Simulation summary

* bare Ru(0001), reaction H2O → OH* + H* (dissociative adsorption), 1.01 nm² cell: rev-vdW-DF2//r2SCAN+rVV10 (remark: r2SCAN+rVV10 missed its lab check on barriers) activation energy from the adsorbed state 0.81 eV, transition-state energy relative to the separated reactants 0.21 eV, activation energy of the reverse reaction 1.12 eV
* α-cristobalite SiO2(101) surface with a single-silanol density of 4.9 nm⁻², reaction O-Sn(NMe2)3* + O3 → O-Sn(NMe2)2(NMeCH2-OOOH)* (oxidant's insertion; following O-H* + Sn(NMe2)4 → O-Sn(NMe2)3* + HNMe2; the grafted Sn is bonded to one O of the surface), in-plane supercell area 1.63 nm²: r2SCAN+rVV10 (remark: not checked against measurements; a higher saddle may lie on the way; a lower path may exist; an electron probably moves on adsorption; one determinant describes ozone poorly; the surface has already gained unpaired spins) activation energy from the adsorbed state 0.75 eV, energetic span δE, max(E_j − E_i) with state j after state i 0.75 eV
* Al0.25Ga0.75N(0001) with co-adsorbed H on surrounding sites, reaction Mg(C5H5)2(g) + NH2* → NH(MgC5H5)* + C5H6(g) (exchange with a surface group; the two bonds swap partners) at a surface Ga atom, H coverage of 3/4 monolayer, adjacent Ga-H group, surface supercell of 1.04 nm²: ωB97M-V//r2SCAN+rVV10 (remark: not checked against measurements; a higher saddle may lie on the way; one random arrangement of the alloy; the saddle covers only a later part of the step; the surface rearranged as it relaxed) forward barrier from the beginning of the reaction path 2.21 eV, transition-state energy relative to the separated reactants 0.28 eV, reverse barrier from the adsorbed products 0.75 eV
* amorphous HfO2 surface with an OH density of 6.7 nm⁻², reaction C6H11* + H2 → C6H12 + H* at a full inhibitor layer of 3-hexyne (bound by hexyne + H* → C6H11*; 2.5 per nm²), in-plane cell area 1.19 nm²: r2SCAN+rVV10 (remark: this method missed its lab check on layers' densities and losses; a higher saddle may lie on the way; one patch of a glass that a learned potential made) activation barrier from the adsorbed state 2.95 eV, transition-state energy relative to the separated reactants 2.83 eV
* W(110) with 0.9 I per nm² on its terrace, etch step *WI2 + *I → WI3(g) (the W is an adatom, and takes I from the terrace), 1.13 nm² cell: rev-vdW-DF2//r2SCAN+rVV10 (remark: not checked against measurements; other bonds change too) E_a 0.83 eV, reverse barrier from the adsorbed products 0.53 eV
* Si(111), with one H on each top Si atom, etch step (*Si)Si(OH)3 + H2O(g) → *SiH + Si(OH)4(g) (H2O breaking the last Si-Si back bond), 1.15 nm² cell: RPBE//r2SCAN+rVV10 (remark: r2SCAN+rVV10 missed its lab check on barriers; the reference surface relaxed to a lower form) activation energy from the adsorbed state 1.42 eV, transition-state energy relative to the separated reactants 1.22 eV, reverse barrier from the adsorbed products 2.11 eV
* β-Si3N4(0001) with F and NH coverages of 6.0 and 6.0 nm⁻², respectively, etch step (*N)SiF3 + *Si-F → *N-*Si + SiF4(g), where the two that stay were already bonded before the step (SiF4 leaving, with a neighbour's F; once the site has reacted with 2 HF), 1.50 nm² slab cell: ωB97M-V//r2SCAN+rVV10 with a CCSD(T) cluster correction (remark: r2SCAN+rVV10 missed its lab check on barriers; a higher saddle may lie on the way; the saddle covers only part of the step) E_a 2.80 eV, overall barrier including desorption (largest rise from any state to a later one) 3.18 eV
* clean (110) surface of GaP, reaction N (adatom) + P (top layer) → N (top layer) + P (adatom) (an adatom's exchange into the top layer), in-plane supercell area 1.25 nm²: RPBE//r2SCAN+rVV10 (remark: not checked against measurements) reaction barrier starting from an intermediate, E_act 1.25 eV, E_b,rev from an intermediate state 1.15 eV
* TiN (100), bare, reaction Ru(dmbd)(CO)3 → RuC9H10O3* (in which its C bonds to the surface's N; Ru(dmbd)(CO)3 = tricarbonyl(2,3-dimethylbutadiene)ruthenium), in-plane cell area 1.16 nm²: RPBE//r2SCAN+rVV10 (remark: r2SCAN+rVV10 missed its lab check on barriers) activation barrier from the adsorbed state 0.76 eV, transition-state energy relative to the separated reactants 1.42 eV
* clean GaAs(001)-β2(2×4), reaction Al(CH3)3(g) → Al(CH3)2* + CH3* (dissociative adsorption) at the two atoms of one dimer (bare As and bare As), outermost-layer dimer, 2.55 nm² slab cell: r2SCAN+rVV10 (remark: this method missed its lab check on barriers; a higher saddle may lie on the way) activation energy from the adsorbed state 1.84 eV, transition-state energy relative to the separated reactants 0.65 eV, activation energy of the reverse reaction 1.96 eV
* amorphous Al2O3 surface with an OH density of 7.2 nm⁻², reaction O-H* + BuCN → O-(BuCN·H)* (BuCN = pentanenitrile), in-plane cell area 1.11 nm²: r2SCAN+rVV10 (remark: this method missed its lab check on barriers; a higher saddle may lie on the way; one patch of a glass that a learned potential made; the slab has a lower form) activation barrier from the adsorbed state 1.36 eV, transition-state energy relative to the separated reactants 0.19 eV
* F-covered Al(111) (0.9 F atoms per nm² on the terrace), etch step *AlF2 + *F → AlF3(g) (the Al is an adatom, and takes F from the terrace), 1.10 nm² slab cell: r2SCAN+rVV10 (remark: not checked against measurements; no saddle was found) barrier height measured from the initial state of the reaction path 0.00 eV, overall barrier including desorption (largest rise from any state to a later one) 1.58 eV
* H-terminated Ge(001)-(2×1) except at the reaction site, reaction Cl* + H* → HCl(g) (recombinative desorption; both atoms leave one Ge atom) with both atoms from the first of two neighbouring top atoms that aren't dimerised (GeH-Cl and GeH-H), in-plane supercell area 2.56 nm²: ωB97M-V//r2SCAN+rVV10 (remark: r2SCAN+rVV10 missed its lab check on barriers) E_a 2.22 eV, reverse barrier from the adsorbed products 0.74 eV
* H-covered Si0.5Ge0.5(100) surface (2×1, 1 H on each dimer atom), etch step (*GeH)(*Si)2SiH + H2O(g) → (*Si)2SiH(OH) + *GeH2 (H2O breaking the Si-Ge dimer bond), reacting Si initially bonded to H (1.49 Å), Si (2.35 Å), Si (2.36 Å) and Ge (2.46 Å), breaking the 2.46 Å bond, cell area 1.22 nm²: HSE06-D3(BJ)//r2SCAN+rVV10 (remark: r2SCAN+rVV10 missed its lab check on barriers; one random arrangement of the alloy) activation energy from the adsorbed state 1.17 eV, transition-state energy relative to the separated reactants 0.99 eV, reverse barrier height 1.61 eV, overall barrier height (largest energy of any state relative to any preceding state) 1.17 eV
* clean GaN(0001)-2×2 with Ga adatoms, reaction C3H8(g) → CH(CH3)2* + H* (dissociative adsorption; CH(CH3)2 goes to the Ga rest atom and H to the Ga adatom) at an adatom and the nearest rest atom (bare Ga and bare Ga), 1.05 nm² cell: r2SCAN+rVV10 (remark: this method missed its lab check on barriers) activation energy from the adsorbed state 1.45 eV, transition-state energy relative to the separated reactants 1.10 eV, activation energy of the reverse reaction 1.49 eV, energetic span δE, max(E_j − E_i) with state j after state i 1.45 eV
* a-SiN:H ([H] = 20 at.%, cell composition Si44N62H26), reaction Si-N + CH3OH → Si-OCH3 + H-N of one molecule with one Si-N bond, for one 1.76 Å bond chosen as representative, with 4 N around the Si under attack and 1 H plus 2 Si around the leaving N, at 103° and 121° to the bond: rev-vdW-DF2 on r2SCAN+rVV10 geometries (remark: barely checked against measurements; the glass is a bond-switching model; other bonds change too; probably about 0.2 eV too low, to judge by coupled cluster on molecules; includes the molecule's move from another atom, where it may react more easily; the attacked bond doesn't fully break) activation energy relative to the molecule's lowest-energy state next to the bond 1.58 eV
* amorphous MgAl2O4, reaction Mg-O + H2O → Mg-OH + H-O of one molecule with one Mg-O bond, at one 2.05 Å bond picked as typical, with the attacked Mg bonded to 5 O, and the leaving O to 3 Al and 1 Mg at angles of 96°, 111° and 114° to the bond: r2SCAN+rVV10 (remark: barely checked against measurements; a learned potential made the glass; other bonds change too; probably about 0.2 eV too low, to judge by coupled cluster on molecules; the search is unsure in glasses with a metal; includes the molecule's move from another atom, where it may react more easily; next to no barrier is left with zero-point energy; the attacked bond doesn't fully break) activation energy relative to the molecule's lowest-energy state next to the bond 0.02 eV
* hybrid organosilica glass (SiCOH) with CH2 substituted for one in four bridging oxygens (simulation cell Si32C16O48H32), reaction Si-C + H2 → Si-H + H-C of one molecule with one Si-C bond, at the bond with the lowest TS energy found: r2SCAN on r2SCAN+rVV10 geometries (remark: barely checked against measurements; the glass is a bond-switching model; probably about 0.2 eV too low, to judge by coupled cluster on molecules) activation energy relative to the molecule's lowest-energy state next to the bond 2.58 eV
* Cu2O(100) with 5.6 bridging OH per nm² (a model of copper's native oxide), reaction O-H* + Mo(cht)(CO)3 → O-Mo(CO)3(cht·H)* (Mo(cht)(CO)3 = tricarbonyl(cycloheptatriene)molybdenum), 1.43 nm² cell: optB88-vdW//r2SCAN+rVV10 (remark: r2SCAN+rVV10 missed its lab check on barriers; a higher saddle may lie on the way) activation barrier from the adsorbed state 0.80 eV, transition-state energy relative to the separated reactants -0.19 eV
* bare Co(0001), reaction HfCp(NMe2)3 → C11H22HfN3* + H* (by C-H scission; HfCp(NMe2)3 = (cyclopentadienyl)tris(dimethylamido)hafnium), 0.84 nm² cell: rev-vdW-DF2//r2SCAN+rVV10 (remark: r2SCAN+rVV10 missed its lab check on barriers; crowded by its periodic images) activation barrier from the adsorbed state 0.65 eV, transition-state energy relative to the separated reactants -0.87 eV
* pristine Mo(110), reaction PhSH → S* + C6H5* + H* (in which further bonds part too; PhSH = benzenethiol), in-plane cell area 1.12 nm²: rev-vdW-DF2//r2SCAN+rVV10 (remark: r2SCAN+rVV10 missed its lab check on barriers) activation barrier from the adsorbed state 0.44 eV, transition-state energy relative to the separated reactants -3.00 eV
* pristine Cu(111), reaction benzotriazole → C6H4N3* + H* (by N-H scission), in-plane cell area 0.88 nm²: r2SCAN+rVV10 (remark: this method missed its lab check on barriers) activation barrier from the adsorbed state 0.79 eV, transition-state energy relative to the separated reactants -0.33 eV
* bare amorphous InGaZnO4 surface, etch step *Zn + *OH + HF(g) → *Zn-F + H2O(g) (HF turning OH into H2O, with its F going to Zn; once the site has reacted with 1 HF), 1.16 nm² slab cell: ωB97M-V//r2SCAN+rVV10 (remark: not checked against measurements; a barrierless path may exist; one patch of a glass that a learned potential made; the saddle may be that of another motion) forward activation barrier from an intermediate state 0.23 eV, transition-state energy relative to the separated reactants 0.04 eV
* otherwise H-terminated 4H-SiC(000-1), reaction CH3* → CH2* + H* (decomposition of an adsorbed fragment; the group's H moves to a surface C atom that is two bonds from its site) at two neighbouring top atoms (C-CH3 and bare C), in-plane supercell area 0.98 nm²: ωB97M-V//r2SCAN+rVV10 (remark: r2SCAN+rVV10 missed its lab check on barriers) E_a 1.50 eV, activation energy of the reverse reaction 1.71 eV